Calculated properties

BeZnSe2 [P3m1], (11-20) surface, 7.7 Å film by PET-OMat-S (machine-learned potential) -> E$_{surf}$ 0.24 J m⁻²
Al$_2$Cu intermetallic [C2/m], (100) face, t$_{film}$ = 15.9 Å by PBEsol -> E$_{surf}$ 1.27 J m⁻²
Cu2NI [C2], (100) surface, 4.7 Å film by PBEsol -> E$_{surf}$ 0.46 J m⁻²
CrB-type SrSi [Cmcm], (001) surface, 10.1 Å film by PBEsol (remark: doubtful: it includes the strain energy of another functional's geometry) -> E$_{surf}$ 0.75 J m⁻²
Cu [Fm-3m], (001) surface, 10.7 Å film by LDA (VWN) (remark: doubtful: it includes the strain energy of another functional's geometry) -> E$_{surf}$ 2.00 J m⁻²; vs experiment: Cu (Fm-3m): mean surface energy = 1.72 J/m² (at melting point)
MoSi3C4 [P3m1], (11-20) surface, 7.7 Å film by PBEsol -> E$_{surf}$ 2.51 J m⁻²
BiSb3Se3Te3 [Cm], (010) surface, 8.3 Å film by PET-OMat-S (machine-learned potential) -> E$_{surf}$ 0.20 J m⁻²
wurtzite MgS [P63mc], (10-10) surface, 13.9 Å film by r²SCAN -> E$_{surf}$ 0.64 J m⁻²
tin antimonide SnSb [I$\bar{4}$m2], (100) face, t$_{film}$ = 9.1 Å by PBE -> E$_{surf}$ 0.28 J m⁻²
ordered Zr$_{0.5}$Ti$_{0.5}$NbN$_2$ [C2/m], (010) face, t$_{film}$ = 6.3 Å by PBE -> E$_{surf}$ 2.48 J m⁻²
Ge1 Mo1 Si1 [I4mm], (110) face, t$_{film}$ = 11.5 Å by PBE+D2 (remark: doubtful: it includes the strain energy of another functional's geometry) -> E$_{surf}$ 2.53 J m⁻²
Al2O3 [R-3], (11-20) surface, 9.7 Å film by SevenNet-l3i5 (machine-learned potential) -> E$_{surf}$ 1.62 J m⁻²; vs experiment: Al2O3 (phase not stated): mean surface energy = 0.905 J/m² (face)
β-MnO$_2$, (100) face, t$_{film}$ = 6.7 Å by SevenNet-0 (machine-learned potential) (remark: not the ground state) -> E$_{surf}$ 0.97 J m⁻²
C1 N1 Ti2 [P4/mmm], (110) face, t$_{film}$ = 12.9 Å by r²SCAN -> E$_{surf}$ 1.59 J m⁻²
D1a WNi$_4$, (110) face, t$_{film}$ = 12.0 Å by MEAM (force field) -> E$_{surf}$ 1.88 J m⁻²
La2Co3 [Cmce], (110) surface, 4.3 Å film by PET-OMat-S (machine-learned potential) -> E$_{surf}$ 0.70 J m⁻²
FeSi-type RuSi [P2$_1$3], (001) face, t$_{film}$ = 7.1 Å by PBE -> E$_{surf}$ 2.13 J m⁻²
LiYGa$_4$ intermetallic [P$\bar{6}$m2], (11$\bar{2}$0) face, t$_{film}$ = 4.4 Å by PBE -> E$_{surf}$ 0.91 J m⁻²
ordered In$_{0.8}$Ga$_{0.2}$P [R3m], (11$\bar{2}$0) face, t$_{film}$ = 8.3 Å by PBE+D3(BJ) (remark: doubtful: it includes the strain energy of another functional's geometry) -> E$_{surf}$ 0.78 J m⁻²
alumotantite (AlTaO$_4$), (010) face, t$_{film}$ = 5.6 Å by PBEsol -> E$_{surf}$ 0.94 J m⁻²
orthorhombic PtSi [Pnma], (010) surface, 5.4 Å film by PBE -> E$_{surf}$ 1.40 J m⁻²
rock salt BaSe [Fm$\bar{3}$m], (110) face, t$_{film}$ = 9.3 Å by PBEsol -> E$_{surf}$ 0.64 J m⁻²
HgPb$_2$Sn intermetallic [Cm], (010) face, t$_{film}$ = 6.8 Å by PBEsol -> E$_{surf}$ 0.33 J m⁻²
C1 Cr1 S1 [Pmn2$_1$], (100) face, t$_{film}$ = 4.3 Å by PBEsol (remark: doubtful: the cell's symmetry or starting geometry may have kept it from a lower structure) -> E$_{surf}$ 1.10 J m⁻²